Calculated properties

| compound | case | theory | remark | zinc-67 nuclear quadrupole coupling constant (NQCC) [MHz] | Voronoi spin population of the atom [electrons] |
|---|---|---|---|---|---|
| B4 ZnO | Tc on Zn's site, charge +2, spin 1/2, about Cs symmetry, nucleus: Zn with 4 O at 1.92 to 2.10 Å, 3.04 Å from the atom with the most spin, mean of 2 alike | PBEsol on HSE06 geometries | the ground state is unsure | 30.5 | 0.003 |